Calculated properties

Task: estimate the r2SCAN with a full core hole result for an O atom (neighbours Ga at 1.88 Å (which has 4 O), Zn at 1.99 Å (4 O), Zn at 2.11 Å (4 O), In at 2.26 Å (5 O); 1.75 Å from the defect) at an O vacancy (charge +2; the missing O was bonded to 1 In and 2 Zn; nearest metals In at 2.2 Å, Zn at 2.4 Å, Zn at 2.5 Å, Ga at 2.7 Å and Ga at 2.8 Å) in glassy InGaZnO4 (1 eV broadening, energy scale calibrated to ZnO's measured peak) (remark: not checked against measurements; a learned potential made the glass).
Answer: σ_peak (O K-edge absorption, 1st of 2 peaks) 1.30 Mb and σ_peak (O K-edge, 2nd of 2 peaks) 0.46 Mb